Simulation summary

crystal; space group; system; theory; remark; result
stannite-type CCoTS; -; Sb atom occupying a Co lattice site, sublattice concentration 1/4; r²SCAN+rVV10; doubtful: the moment doesn't fit the electron count, so bands are partly filled on this k-mesh; "total spin magnetic moment of the cell 2.667 Bohr magnetons; largest on-site spin moment 2.254 Bohr magnetons"
rock-salt BaTe; Fm-3m; S substituting for Te, 1 in 16; r2SCAN; -; "lattice parameter a 7.027 Å; mean dopant–neighbour distance over the 6 closest atoms 3.371 Å; relative change in volume per atom -1.585 %"
NbSiC2; P3m1, No. 156; Bi atom occupying a Si lattice site (site 2 of 3), 11.1% Bi substitution; PBEsol; -; density of states within about 0.4 eV of the Fermi energy 0.344 states/eV per atom
PtPdSi2(100) surface; Pmn21, No. 31; 8.8 Å thick film; AM05; -; work function 4.82 eV